At the PET-OMat-S (machine-learned potential) level, Zr₄TiMoN₆ [Amm2] shows a lowest Γ-point phonon frequency excluding acoustic modes (imaginary reported as negative) of 123.0 1/cm.
According to PET-MAD-S 1.6 (machine-learned potential), Cd₂Zn₅S₄Se₃ [R3m] has a lowest Γ-point phonon frequency excluding acoustic modes (imaginary reported as negative) of 24.67 1/cm.
According to HSE12s, Cd₆Ni [R-3] has a lowest Γ-point phonon frequency excluding acoustic modes (imaginary reported as negative) of 61.66 1/cm.
At the PET-MAD-S 1.6 (machine-learned potential) level, ZrTi₆Sn₄ [R-3m] shows a lowest Γ-point phonon frequency excluding acoustic modes (imaginary reported as negative) of 66.67 1/cm.
According to DFT-PBEsol, Pb₃SSe₂ [P-3m1] ((0001)-plane biaxial strain: +1.5%, cell clamped out of plane) has a lowest Γ-point phonon frequency excluding acoustic modes (imaginary reported as negative) of 27.51 1/cm.
At the DFT-PBEsol level, BaCuTeF [P4/nmm] shows a lowest Γ-point phonon frequency excluding acoustic modes (imaginary reported as negative) of -34.03 1/cm.
At the DFT-HSE06 level, TaRuCu₄ [F-43m] shows a lowest Γ-point phonon frequency excluding acoustic modes (imaginary reported as negative) of 104.0 1/cm.
According to PET-OMat-S+D3(BJ) (machine-learned potential), Be₄HgTe₅ [I-4m2] has a lowest Γ-point phonon frequency excluding acoustic modes (imaginary reported as negative) of 28.03 1/cm.
At the PET-OMat-S (machine-learned potential) level, Pd₄In [Imma] shows a lowest Γ-point phonon frequency excluding acoustic modes (imaginary reported as negative) of -47.47 1/cm.
At the EAM (force field) level, Ni₅Al [Pmmn] shows a lowest Γ-point phonon frequency excluding acoustic modes (imaginary reported as negative) of 87.67 1/cm.
According to MACE-MPA-0 (machine-learned potential), V₆PdPt [Pm-3] has a lowest Γ-point phonon frequency excluding acoustic modes (imaginary reported as negative) of 84.41 1/cm.
According to PET-OMat-S (machine-learned potential), Ga2In5As2Sb5 [R3m] has a lowest Γ-point phonon frequency excluding acoustic modes (imaginary reported as negative) of 20.49 1/cm.
At the DFT-PBEsol level, Nb₂MnIr₂NiAl₂ [P-4m2] shows a lowest Γ-point phonon frequency excluding acoustic modes (imaginary reported as negative) of 31.03 1/cm.
According to DFT-PBEsol, Pb₃Sn₂Se₂Te₃ [C2/m] has a lowest Γ-point phonon frequency excluding acoustic modes (imaginary reported as negative) of 35.25 1/cm.
According to MACE-MPA-0 (machine-learned potential), IrNi₂Cu₂ [Imm2] has a lowest Γ-point phonon frequency excluding acoustic modes (imaginary reported as negative) of 84.07 1/cm.
According to MACE-MPA-0 (machine-learned potential), Co₃RuPtNi₃ [Fmmm] has a lowest Γ-point phonon frequency excluding acoustic modes (imaginary reported as negative) of 77.65 1/cm.